Computed values

1. BaPt2Si4 [I4/mmm]: r2SCAN meta-GGA DOS(E$_{F}$) (with SOC) 0.45 per eV per atom